Relaxed structures from a DFT study of these cases:
- an O vacancy with added H near the interface of Al2O3 on In0.5Ga0.5As(110)
- an O vacancy near the interface of Al2O3 on In0.5Ga0.5As(110)

They can include metastable forms and reference structures, such as a clean host or a free molecule. Learned potentials proposed many of the starting structures, and made any amorphous part.

A periodic cell (Al60As54Ga30H5In24O89, charge +2, net moment 1 μB), relaxed in r2SCAN:
262
Lattice="11.849 0 0 0 12.4576 0 0.4713 -0.3127 30.4117" pbc="T T T"
As 1.609 4.078 0.17
As 1.582 8.185 0.21
As 7.359 8.233 0.195
As 1.569 12.377 0.343
As 7.801 4.089 0.427
Ga 3.053 6.146 0.51
Ga 9.069 1.868 0.658
Ga 8.882 6.41 0.675
Ga 8.928 10.011 0.751
Ga 2.69 10.251 0.839
As 7.713 12.255 0.809
Ga 2.678 2.036 0.92
H 8.498 12.272 2.104
In 0.193 4.099 2.385
In 6.087 4.129 2.501
In 0.239 8.184 2.463
In 6.044 8.18 2.48
In 0.142 12.32 2.542
As 4.422 2.083 2.64
As 4.413 6.136 2.596
As 10.405 6.164 2.589
As 4.385 10.221 2.614
As 10.464 1.997 2.657
As 10.42 10.21 2.684
In 5.816 12.368 2.71
As 1.677 4.1 4.601
As 7.634 4.084 4.635
As 1.721 8.198 4.641
As 7.608 8.218 4.615
Ga 3.044 2.036 4.719
Ga 8.972 1.999 4.671
Ga 3.109 6.137 4.679
Ga 9.006 6.163 4.662
Ga 3.052 10.285 4.699
Ga 8.966 10.29 4.696
As 1.715 12.378 4.659
As 7.58 12.379 4.689
In 11.947 -0.06 6.714
As 10.344 2.009 6.75
In 6.044 4.088 6.733
In 11.942 4.088 6.687
In 6.038 8.225 6.718
In 11.94 8.236 6.689
As 4.446 10.309 6.736
In 6.023 -0.055 6.793
As 4.426 2.023 6.783
As 4.438 6.153 6.761
As 10.346 6.161 6.751
As 10.346 10.321 6.758
As 1.693 -0.047 8.804
Ga 3.044 2.042 8.836
Ga 8.995 2.032 8.835
As 1.673 4.106 8.802
As 7.632 4.099 8.839
Ga 3.048 6.177 8.795
Ga 8.997 6.174 8.832
As 7.64 8.247 8.815
As 1.68 8.254 8.787
Ga 3.05 10.325 8.759
Ga 8.99 10.333 8.83
As 7.636 -0.043 8.864
As 4.474 10.33 10.777
In 6.016 -0.016 10.919
In 11.935 -0.032 10.867
As 10.34 2.05 10.944
As 4.426 2.053 10.921
In 6.051 4.114 10.93
In 11.953 4.111 10.9
As 4.44 6.177 10.851
As 10.349 6.186 10.937
In 6.048 8.242 10.889
In 11.936 8.273 10.866
As 10.327 10.348 10.93
Ga 3.128 10.331 12.795
As 1.768 -0.058 12.906
Ga 3.09 6.186 12.888
As 1.739 8.274 12.917
As 7.584 0.024 13.038
Ga 3.098 2.052 13
Ga 8.958 2.078 13.015
As 1.723 4.117 12.986
Ga 8.987 6.223 13.014
As 7.582 8.265 13.033
Ga 8.9 10.37 12.965
As 7.592 4.162 13.084
In 11.872 -0.101 14.817
As 4.596 10.435 14.79
In 11.94 8.388 14.938
As 10.445 2.035 15.044
In 11.968 4.152 15.044
As 4.34 6.234 15.015
As 10.239 10.344 15.034
As 10.4 6.249 15.089
As 4.431 2.086 15.164
In 6.004 4.17 15.213
In 6.018 8.244 15.155
In 6.192 0.048 15.28
Ga 2.99 10.438 16.551
Ga 2.605 6.511 16.728
As 1.666 0.129 16.929
Ga 2.795 2.317 17.001
As 7.948 3.874 17.05
Ga 9.001 6.105 17.131
As 8.026 -0.143 17.231
As 1.439 8.662 17.174
As 1.391 4.395 17.336
As 7.537 8.119 17.314
Ga 9.232 10.051 17.305
Ga 9.665 1.833 17.404
H 4.129 10.949 17.711
H 7.283 3.954 18.415
O 3.558 6.669 18.35
O 10.62 3.053 18.574
Al 3.794 -0.153 18.722
O 3.648 1.635 18.71
H 0.601 10.224 18.705
Al 0.38 0.102 18.931
O 10.59 0.642 18.906
O 9.988 5.845 18.968
O 5.094 4.188 19.13
Al 11.295 4.634 19.207
Al 3.873 5.354 19.436
O 5.125 9.05 19.443
O 5.464 12.161 19.352
O 0.668 10.837 19.495
Al 3.858 7.89 19.582
Al 10.097 9.227 19.562
Al 7 8.646 19.733
Al 4.164 2.784 19.956
O 8.773 8.113 20.012
Al 10.91 2.026 20.088
O 3.326 11.147 20.101
O 0.844 1.305 20.226
O 2.859 4.11 20.193
O 7.091 10.37 20.21
Al 8.98 6.401 20.331
Al 5.186 10.612 20.29
O 6.034 2.394 20.401
Al 6.368 4.134 20.386
O 0.768 5.726 20.422
O 2.327 8.378 20.383
Al 6.282 0.698 20.532
O 7.389 5.592 20.534
Al 1.978 10.126 20.52
O 4.524 6.582 20.552
O 11.41 8.549 20.632
O 10.962 3.756 20.803
O 9.951 10.574 20.787
Al 0.864 7.404 20.95
O 7.941 0.435 21.07
Al 8.344 11.149 21.156
O 3.6 2.059 21.532
Al 1.739 4.606 21.473
O 6.695 8.024 21.466
Al 1.881 1.708 21.616
Al 5.941 6.412 21.63
O 10.331 1.296 21.674
O 5.306 0.296 21.915
O 5.51 4.581 21.882
O 9.85 6.116 21.897
Al 11.169 9.969 21.966
O 1.195 10.066 22.099
O 5.047 10.176 22.056
Al 10.216 4.367 22.259
Al 8.558 1.534 22.358
O 1.218 3.151 22.387
O 8.79 3.361 22.61
O 2.668 5.396 22.748
O 0.636 7.139 22.745
Al 6.54 9.34 22.655
O 7.85 10.562 22.726
O 1.373 0.485 22.822
Al 4.96 1.904 22.845
Al 11.365 0.505 22.889
Al 10.696 7.215 23.08
Al 4.726 11.588 23.12
O 6.766 2.067 23.219
O 5.208 6.61 23.206
O 10.468 8.926 23.217
O 10.986 11.314 23.244
Al 4.426 5.002 23.369
O 11.275 4.506 23.651
Al 1.924 9.645 23.672
O 8.932 0.545 23.835
Al 2.019 6.593 23.948
O 2.898 8.187 23.86
O 4.118 0.707 24.032
O 4.421 3.322 23.974
Al 7.59 3.425 24.021
O 3.165 10.896 24.067
O 11.3 1.672 24.215
Al 0.602 3.069 24.168
O 6.124 8.74 24.248
O 6.107 11.626 24.191
Al 7.873 11.566 24.322
Al 2.338 0.53 24.354
Al 4.543 7.66 24.436
Al 10.676 10.122 24.614
O 6.752 4.719 24.71
O 10.147 6.724 24.662
O 2.117 2.225 24.828
O 3.632 5.991 24.933
O 0.685 9.759 24.893
Al 9.774 1.518 25.082
O 8.849 10.305 25.077
O 8.794 2.975 25.302
Al 11.276 5.341 25.27
O 0.938 6.396 25.409
Al 3.724 2.734 25.491
Al 5.668 0.213 25.555
O 12.134 3.816 25.781
Al 3.206 10.93 25.909
O 2.074 -0.178 25.967
O 7.434 0.157 25.963
Al 6.541 8.479 25.961
O 7.526 6.979 26.087
Al 9.281 7.004 26.199
O 4.804 8.152 26.179
O 4.925 1.661 26.333
Al 6.813 5.307 26.341
O 10.764 10.246 26.417
O 4.81 11.3 26.382
O 3.017 3.92 26.679
Al 3.784 5.563 26.67
O 10.084 1.422 26.779
O 10.219 5.609 26.764
O 2.476 9.637 26.825
Al 0.623 9.883 26.783
Al 8.975 10.046 26.865
O 7.091 9.773 27.025
Al 8.941 3.023 27.121
Al 1.335 3.625 27.197
O 5.361 5.439 27.175
Al 1.175 6.771 27.173
O 9.426 8.321 27.354
O 7.724 4.291 27.489
O 2.887 6.9 27.466
O 12.132 8.221 27.603
Al 3.699 8.505 27.563
Al 1.736 0.305 27.746
Al 7.824 0.252 27.697
O 0.92 1.947 27.748
Al 5.691 10.636 27.82
O 0.741 5.196 27.932
O 0.499 11.443 27.925
O 9.056 11.46 27.992
Al 4.885 1.206 28.158
Al 11.064 1.824 28.195
O 7.966 1.926 28.157
O 6.178 -0.171 28.33
O 3.335 0.517 28.284
O 10.361 3.456 28.282
Al 10.854 5.148 28.361
O 4.655 9.504 28.588
Al 10.664 8.206 28.673
Al 6.942 3.286 28.845
Al 10.726 11.456 28.783
O 5.398 2.587 29.014
O 10.518 6.541 29.372
O 10.683 0.691 29.461
O 10.582 9.793 29.498
H 4.596 5.846 29.779

A periodic cell (Al60As54Ga30H5In24O89, charge +2, net moment 1 μB), relaxed in r2SCAN:
262
Lattice="11.849 0 0 0 12.4576 0 0.4713 -0.3127 30.4117" pbc="T T T"
As 1.589 4.081 0.172
As 1.565 8.191 0.215
As 7.355 8.25 0.187
As 7.798 4.106 0.429
As 1.551 12.379 0.352
Ga 3.033 6.149 0.514
Ga 9.067 1.89 0.66
Ga 8.878 6.427 0.667
Ga 8.926 10.029 0.747
As 7.709 12.273 0.805
Ga 2.657 2.039 0.926
Ga 2.67 10.255 0.859
H 8.492 12.287 2.102
In 0.175 4.104 2.39
In 6.072 4.13 2.5
In 0.224 8.189 2.471
In 6.032 8.182 2.473
As 4.404 2.084 2.643
As 4.397 6.138 2.597
As 10.389 6.17 2.591
As 4.369 10.221 2.626
In 0.125 12.324 2.554
As 10.448 2.003 2.669
As 10.403 10.215 2.69
In 5.802 12.369 2.705
As 1.656 4.096 4.607
As 7.61 4.078 4.642
As 7.584 8.213 4.617
Ga 3.023 2.031 4.725
Ga 8.95 1.994 4.681
Ga 3.09 6.132 4.683
Ga 8.982 6.159 4.664
As 1.701 8.194 4.651
Ga 3.033 10.281 4.712
Ga 8.944 10.284 4.699
As 1.693 12.373 4.673
As 7.557 12.373 4.693
In 6.019 4.075 6.743
In 11.916 4.076 6.692
In 6.011 8.212 6.722
In 11.915 8.222 6.698
In 11.923 12.385 6.732
In 5.995 -0.068 6.797
As 4.398 2.011 6.795
As 10.317 1.996 6.763
As 4.412 6.139 6.768
As 10.319 6.148 6.756
As 4.418 10.296 6.754
As 10.321 10.307 6.762
As 1.659 -0.068 8.832
Ga 3.012 2.022 8.85
As 1.639 4.085 8.813
Ga 3.019 6.154 8.804
Ga 8.964 6.153 8.838
As 1.648 8.231 8.803
As 7.608 8.227 8.82
Ga 3.017 10.305 8.779
Ga 8.96 10.312 8.831
As 7.605 -0.065 8.871
Ga 8.964 2.009 8.85
As 7.601 4.076 8.854
As 4.439 10.301 10.799
In 11.901 -0.062 10.901
In 5.982 -0.044 10.926
As 4.391 2.024 10.936
In 11.913 4.081 10.909
As 4.41 6.144 10.858
As 10.305 6.154 10.948
In 6.013 8.213 10.895
In 11.898 8.239 10.882
As 10.293 10.319 10.93
As 10.301 2.017 10.966
In 6.022 4.079 10.951
Ga 3.087 10.292 12.816
As 1.732 -0.096 12.947
Ga 3.054 6.144 12.891
As 1.703 8.233 12.933
Ga 3.057 2.015 13.015
Ga 8.924 2.033 13.045
As 1.683 4.078 12.992
Ga 8.937 6.179 13.024
As 7.542 8.232 13.041
Ga 8.863 10.336 12.957
As 7.537 -0.016 13.054
As 7.544 4.109 13.123
As 4.513 10.376 14.835
In 11.87 -0.147 14.892
In 11.896 8.335 14.948
As 4.309 6.177 15.012
As 10.218 10.306 15.006
As 10.426 1.983 15.076
In 11.941 4.107 15.062
As 10.366 6.197 15.082
As 4.34 2.024 15.202
In 5.969 8.198 15.158
In 6.114 0 15.281
In 5.946 4.099 15.261
Ga 2.926 10.4 16.628
Ga 2.59 6.462 16.73
As 1.546 0.001 17.122
Ga 2.697 2.216 17.057
As 7.933 3.826 17.064
Ga 8.976 6.066 17.121
As 7.97 -0.15 17.214
As 1.389 8.574 17.194
Ga 9.157 10.069 17.23
As 1.375 4.351 17.348
As 7.512 8.084 17.295
Ga 9.669 1.783 17.447
H 4.131 10.935 17.714
O 3.579 6.65 18.334
H 7.328 3.909 18.458
O 10.606 3.057 18.567
Al 3.787 -0.171 18.734
O 3.645 1.614 18.727
O 9.987 5.832 18.933
O 10.533 0.654 18.986
O 5.125 4.176 19.122
H 12.101 8.441 19.099
Al 12.129 -0.012 19.186
Al 11.3 4.632 19.174
Al 3.905 5.342 19.424
O 5.145 9.043 19.422
Al 10.018 9.27 19.439
O 5.466 12.156 19.357
Al 3.884 7.882 19.556
Al 7.005 8.636 19.713
Al 4.193 2.773 19.952
O 8.787 8.108 19.974
O 11.581 8.359 19.986
Al 10.906 2.084 20.096
O 3.338 11.126 20.09
O 0.816 1.412 20.248
O 2.898 4.098 20.189
O 7.098 10.362 20.19
O 0.483 11.035 20.219
Al 9 6.403 20.302
O 2.368 8.397 20.347
Al 5.193 10.598 20.278
O 6.055 2.382 20.399
Al 6.401 4.122 20.376
O 0.84 5.705 20.404
Al 6.298 0.684 20.535
O 7.416 5.589 20.524
O 4.548 6.577 20.538
Al 1.975 10.161 20.568
O 10.946 3.813 20.794
O 9.915 10.478 20.761
Al 0.974 7.367 20.924
O 7.958 0.425 21.078
Al 8.345 11.131 21.143
O 6.716 8.02 21.447
O 3.62 2.07 21.538
Al 1.791 4.607 21.47
Al 1.897 1.75 21.608
Al 5.968 6.406 21.613
O 10.328 1.362 21.689
Al 11.354 10.31 21.838
O 5.32 0.296 21.922
O 5.55 4.576 21.878
O 9.885 6.185 21.875
O 5.065 10.175 22.048
O 1.285 9.871 22.168
Al 10.219 4.423 22.257
Al 8.558 1.555 22.36
O 1.231 3.186 22.403
O 8.792 3.405 22.61
Al 6.556 9.334 22.638
O 2.719 5.398 22.745
O 0.667 7.135 22.687
O 7.851 10.565 22.713
O 1.404 0.535 22.826
Al 4.977 1.899 22.845
Al 11.403 0.627 22.887
Al 10.74 7.317 23.032
O 10.621 9.046 22.98
Al 4.744 11.58 23.127
O 6.788 2.076 23.214
O 5.252 6.609 23.195
O 11.069 11.428 23.224
Al 4.487 4.997 23.381
O 11.273 4.558 23.654
Al 1.996 9.595 23.726
O 8.953 0.557 23.832
Al 2.072 6.582 23.941
O 2.96 8.15 23.886
O 4.13 0.707 24.035
O 4.453 3.317 23.978
Al 7.594 3.45 24.017
O 3.218 10.867 24.085
O 11.313 1.742 24.235
Al 0.624 3.126 24.18
O 6.158 8.742 24.236
O 6.132 11.639 24.192
Al 7.899 11.565 24.301
Al 2.354 0.581 24.36
Al 4.601 7.643 24.444
Al 10.739 10.137 24.52
O 10.217 6.877 24.64
O 6.749 4.737 24.717
O 2.14 2.268 24.845
O 3.693 5.969 24.941
O 0.715 9.738 24.889
O 8.893 10.282 25.009
Al 9.777 1.538 25.083
Al 11.313 5.415 25.246
O 8.79 2.99 25.298
O 0.984 6.442 25.392
Al 3.754 2.761 25.505
Al 5.704 0.229 25.554
O 12.175 3.888 25.776
Al 3.24 10.963 25.913
O 2.089 -0.158 25.956
O 7.473 0.161 25.959
Al 6.582 8.51 25.95
O 7.568 7.009 26.072
Al 9.322 7.079 26.173
O 4.85 8.163 26.177
O 4.955 1.677 26.331
Al 6.847 5.341 26.346
O 10.799 10.312 26.342
O 4.841 11.33 26.39
O 3.053 3.942 26.703
Al 3.826 5.581 26.689
O 10.241 5.665 26.717
O 10.101 1.458 26.778
O 2.504 9.666 26.82
Al 0.638 9.918 26.763
Al 9.03 10.096 26.814
O 7.135 9.816 26.994
Al 8.956 3.046 27.114
Al 1.36 3.667 27.2
O 5.405 5.477 27.199
Al 1.208 6.816 27.165
O 9.465 8.382 27.338
O 7.753 4.32 27.489
O 2.92 6.931 27.458
Al 3.737 8.533 27.548
O 12.151 8.261 27.591
Al 1.748 0.336 27.735
Al 7.855 0.274 27.695
O 0.934 1.981 27.736
Al 5.734 10.657 27.815
O 0.759 5.246 27.923
O 0.512 11.473 27.921
O 9.098 11.488 27.974
Al 4.905 1.219 28.156
Al 11.08 1.865 28.194
O 7.983 1.951 28.151
O 6.21 -0.15 28.332
O 3.347 0.541 28.279
O 10.38 3.502 28.261
Al 10.865 5.196 28.325
O 4.699 9.521 28.576
Al 10.687 8.245 28.669
Al 6.955 3.311 28.836
Al 10.749 11.492 28.798
O 5.413 2.609 29.002
O 10.517 6.575 29.347
O 10.695 0.733 29.462
O 10.602 9.825 29.505
H 4.572 5.846 29.778

A periodic cell (Al60As54Ga30H5In24O89, charge +2, net moment 1 μB), relaxed in r2SCAN:
262
Lattice="11.849 0 0 0 12.4576 0 0.4713 -0.3127 30.4117" pbc="T T T"
As 1.612 4.075 0.17
As 1.585 8.182 0.21
As 7.36 8.228 0.198
As 1.573 12.376 0.339
As 7.799 4.082 0.422
Ga 3.056 6.143 0.511
Ga 9.068 1.864 0.656
Ga 8.882 6.404 0.675
Ga 8.93 10.006 0.752
Ga 2.691 10.249 0.841
As 7.713 12.25 0.808
Ga 2.681 2.034 0.92
H 8.499 12.267 2.103
In 0.196 4.096 2.387
In 6.089 4.125 2.501
In 0.242 8.18 2.463
In 6.046 8.176 2.485
In 0.145 12.318 2.54
As 4.423 2.08 2.641
As 4.415 6.133 2.599
As 10.406 6.16 2.589
As 4.386 10.218 2.617
As 10.465 1.994 2.655
As 10.423 10.207 2.683
In 5.817 12.364 2.712
As 1.678 4.098 4.604
As 7.636 4.081 4.635
As 1.723 8.195 4.642
As 7.609 8.216 4.62
Ga 3.045 2.033 4.721
Ga 8.975 1.996 4.672
Ga 3.111 6.134 4.683
Ga 9.007 6.161 4.663
Ga 3.054 10.283 4.703
Ga 8.969 10.287 4.697
As 1.716 12.375 4.66
As 7.582 12.376 4.691
In 11.95 -0.063 6.718
In 6.047 4.085 6.736
In 11.944 4.086 6.691
In 6.041 8.222 6.727
In 11.943 8.233 6.692
As 4.448 10.306 6.742
In 6.025 -0.057 6.797
As 4.428 2.021 6.785
As 10.347 2.006 6.753
As 4.441 6.15 6.765
As 10.348 6.159 6.753
As 10.349 10.318 6.757
As 1.696 -0.05 8.81
Ga 3.046 2.041 8.839
Ga 9 2.03 8.841
As 1.674 4.104 8.808
As 7.636 4.096 8.841
Ga 3.051 6.174 8.801
Ga 9 6.173 8.835
As 7.643 8.245 8.825
As 1.682 8.251 8.791
Ga 3.053 10.322 8.768
Ga 8.994 10.331 8.83
As 7.64 -0.045 8.868
As 4.479 10.327 10.787
In 6.018 -0.018 10.923
In 11.942 -0.036 10.877
As 4.43 2.052 10.921
In 6.056 4.11 10.932
In 11.959 4.11 10.911
As 4.446 6.175 10.855
As 10.35 6.183 10.94
In 6.051 8.24 10.903
In 11.939 8.268 10.872
As 10.331 10.346 10.927
As 10.344 2.045 10.953
Ga 3.138 10.322 12.809
As 1.783 -0.06 12.913
Ga 3.109 6.194 12.901
As 1.744 8.271 12.922
As 7.577 0.016 13.048
Ga 3.106 2.053 13.003
Ga 8.957 2.068 13.023
As 1.737 4.122 12.994
Ga 8.984 6.215 13.014
Ga 8.903 10.369 12.958
As 7.591 4.152 13.09
As 7.585 8.263 13.052
In 11.886 -0.107 14.821
As 4.571 10.409 14.832
In 11.947 8.383 14.945
As 10.453 2.027 15.046
In 11.974 4.146 15.047
As 4.358 6.239 15.036
As 10.249 10.345 15.011
As 10.406 6.243 15.076
As 4.428 2.08 15.169
In 6.001 4.164 15.219
In 6.045 8.249 15.198
In 6.171 0.029 15.288
Ga 2.948 10.396 16.593
Ga 2.589 6.519 16.721
As 1.657 0.105 16.959
Ga 2.782 2.298 17.001
As 7.952 3.874 17.046
Ga 9.029 6.093 17.122
As 8.023 -0.133 17.232
As 1.379 8.619 17.216
As 1.4 4.386 17.335
Ga 9.292 10.105 17.309
Ga 9.683 1.818 17.407
As 7.637 8.153 17.351
H 4.103 10.914 17.723
O 3.558 6.675 18.338
H 7.298 3.952 18.418
O 10.623 3.052 18.569
Al 3.745 -0.159 18.707
O 3.634 1.636 18.706
O 10.592 0.643 18.903
Al 0.385 0.079 18.973
O 9.996 5.826 18.95
O 5.087 4.188 19.12
Al 11.318 4.628 19.194
Al 10.83 9.819 19.329
O 5.419 12.156 19.346
Al 3.868 5.357 19.422
O 5.103 9.055 19.425
Al 3.834 7.896 19.576
O 0.488 10.879 19.616
Al 6.948 8.668 19.709
Al 4.15 2.786 19.948
Al 10.915 2.031 20.081
O 8.768 8.092 20.103
O 3.26 11.139 20.071
O 0.842 1.348 20.219
O 2.855 4.118 20.189
O 7.07 10.376 20.195
Al 8.996 6.329 20.312
Al 5.129 10.617 20.279
O 6.019 2.389 20.392
Al 6.358 4.126 20.374
O 0.763 5.734 20.416
O 2.317 8.391 20.37
Al 6.263 0.689 20.513
O 7.388 5.58 20.519
O 4.519 6.588 20.541
Al 1.871 10.139 20.458
O 11.454 8.612 20.588
O 10.959 3.763 20.797
O 9.967 10.593 20.779
Al 0.864 7.42 20.93
H 9.056 8.54 20.911
O 7.929 0.437 21.048
Al 8.346 11.154 21.111
O 3.592 2.066 21.529
Al 1.737 4.616 21.468
O 6.67 8.038 21.453
Al 1.873 1.719 21.614
Al 5.931 6.414 21.619
O 10.325 1.295 21.665
O 5.294 0.294 21.904
O 5.508 4.584 21.871
O 9.852 6.113 21.892
Al 11.186 9.98 21.975
O 5.022 10.181 22.044
O 1.202 10.053 22.109
Al 8.55 1.529 22.342
Al 10.219 4.357 22.26
O 1.215 3.163 22.39
O 8.787 3.358 22.602
Al 6.516 9.358 22.643
O 2.671 5.401 22.741
O 0.635 7.139 22.732
O 7.856 10.552 22.69
O 1.365 0.49 22.814
Al 4.955 1.902 22.833
Al 11.358 0.5 22.881
Al 10.71 7.198 23.088
Al 4.712 11.591 23.112
O 6.762 2.063 23.206
O 5.213 6.606 23.202
O 10.444 8.912 23.18
O 10.986 11.309 23.256
Al 4.426 4.999 23.364
O 11.269 4.509 23.654
Al 1.929 9.637 23.665
O 8.928 0.537 23.819
Al 2.021 6.591 23.942
O 2.902 8.181 23.861
O 4.115 0.704 24.025
O 4.42 3.318 23.966
Al 7.586 3.419 24.013
O 3.16 10.897 24.067
O 11.293 1.671 24.205
Al 0.601 3.064 24.166
O 6.119 8.745 24.236
O 6.109 11.618 24.169
Al 2.332 0.521 24.347
Al 7.877 11.553 24.299
Al 4.544 7.654 24.432
Al 10.67 10.104 24.605
O 6.75 4.714 24.703
O 10.153 6.728 24.668
O 2.115 2.217 24.823
O 3.636 5.983 24.928
O 0.676 9.728 24.881
Al 9.766 1.509 25.072
O 8.842 10.286 25.061
O 8.787 2.966 25.294
Al 11.278 5.335 25.275
O 0.94 6.39 25.404
Al 5.672 0.204 25.539
Al 3.724 2.724 25.482
O 12.134 3.809 25.779
O 7.437 0.145 25.948
Al 6.543 8.477 25.948
Al 3.205 10.929 25.907
O 2.066 -0.185 25.96
O 7.525 6.975 26.077
Al 9.28 6.999 26.202
O 4.808 8.143 26.172
O 4.929 1.653 26.321
Al 6.812 5.302 26.334
O 10.76 10.237 26.405
O 4.815 11.293 26.367
O 3.019 3.912 26.673
Al 3.785 5.555 26.664
O 10.082 1.416 26.769
O 10.216 5.602 26.763
O 2.474 9.631 26.815
Al 0.619 9.872 26.772
Al 8.973 10.04 26.855
O 7.092 9.768 27.015
Al 8.94 3.017 27.113
Al 1.337 3.617 27.194
O 5.362 5.432 27.171
Al 1.177 6.765 27.17
O 9.424 8.316 27.355
O 7.724 4.286 27.481
O 2.888 6.894 27.459
O 12.13 8.214 27.599
Al 3.7 8.499 27.553
Al 7.825 0.245 27.684
Al 1.732 0.296 27.741
O 0.919 1.939 27.745
Al 5.692 10.631 27.81
O 0.74 5.19 27.927
O 0.495 11.433 27.918
O 9.056 11.453 27.982
Al 4.886 1.197 28.146
O 7.964 1.919 28.147
Al 11.061 1.816 28.187
O 6.18 -0.178 28.318
O 3.337 0.503 28.268
O 10.36 3.449 28.276
Al 10.854 5.141 28.36
O 4.654 9.501 28.577
Al 10.664 8.2 28.672
Al 6.94 3.279 28.836
Al 10.723 11.449 28.78
O 5.396 2.579 29.003
O 10.519 6.534 29.369
O 10.681 0.684 29.454
O 10.582 9.787 29.497
H 4.6 5.841 29.78
